| Crystal | Symmetry | Case | Method | Remark | Result |
|---|---|---|---|---|---|
| MgSn4ZnO6 | Cm | sheet, 2 layers | rVV10 | - | cleavage energy 0.40 J/m^2 |
| trigonal Pb4Cd2Se5Te(10-10) surface | P-3m1, No. 164 | 11.0 Å thick | hybrid DFT (HSE06) | - | theoretical lowest direct band-gap energy E_dir 1.401 eV |
| trigonal TaAlN2 | P3m1, No. 156 | - | DFT (r2SCAN) | - | atomic volume 11.8 A^3/atom |
| cubic V3Al | Pm-3n, No. 223 | chromium-on-aluminum substitution (Cr_Al), on 1 of 8 sublattice sites | DFT (PBEsol) | - | substitution energy 0.03 eV |
| Hf2SnSe6 | P-31m | sheet, 4 layers | HSE12 | - | theoretical band gap 0.98 eV |
| rhombohedral CsK3Ac4Cl16 | R-3m, No. 166 | - | DFT (PBEsol) | - | ΔE_mix vs. Fd-3m KAcCl4 and Fd-3m CsAcCl4 -0.341 meV per atom |
| delta-Pd2Al3 | - | - | DFT (r2SCAN) | - | mean density of states in a window of roughly ±0.4 eV centred on EF 0.228 states/eV per atom |
| cubic Sr2TiSnO6 | Fm-3m, No. 225 | - | hybrid DFT (HSE06) | doubtful: the cell and its end members may not have kept one structure | ΔE_mix vs. Pm-3m SrTiO3 and Pm-3m SrSnO3 -1.480 meV per atom |